Calculated properties

compound, space group, theory, formation energy from the elements [eV/atom]
SnZn5Mg6, Immm, r²SCAN, -0.05
BeCaKCl5, C2/c, r2SCAN+rVV10, -2.26
AlTlO2, R32, r²SCAN, -2.33
NiTmB4, Pbam, r²SCAN, -0.62
IrLaAs2, R-3m, r²SCAN, -1.05
Sn2Ir3Hf2, R3m, r²SCAN, -0.74
Ta2PtGa3, P63/mmc, r²SCAN, -0.45
Mn5Ta4Sc, P4/mmm, r²SCAN, -0.05